Computed values

DFT-r2SCAN gives a Te dopant on an As site adjacent to an interstitial H atom in zinc-blende gallium arsenide [F-43m] (net charge 0 e) a Ga Bader charge (one atom, 0.8 Å from the defect center) of 0.74 e, a 3-atom average of the As net atomic charge (Bader) at 2.5 Å from the defect center of -0.67 e, a 3-atom average of the Ga net atomic charge (Bader) at 3.9 Å from the defect center of 0.70 e, a 3-atom average of the Ga net atomic charge (Bader) at 4.2 Å from the defect center of 0.65 e, a 3-atom average of the As net atomic charge (Bader) at 4.6 Å from the defect center of -0.65 e and an As Bader charge (one atom, 4.8 Å from the defect center) of -0.66 e. DFT-r2SCAN predicts that a Sc dopant on a Ga site adjacent to a Sn dopant on a Ga site in hexagonal gallium nitride (net charge +1 e) has a 2-atom average of the Ga net atomic charge (Bader) at 3.6 Å from the defect center of 1.62 e, a Ga Bader charge (one atom, 4.0 Å from the defect center) of 1.61 e, a 2-atom average of the Ga net atomic charge (Bader) at 4.2 Å from the defect center of 1.62 e, a N Bader charge (one atom, 4.5 Å from the defect center) of -1.62 e and a 2-atom average of the Ga net atomic charge (Bader) at 4.6 Å from the defect center of 1.61 e.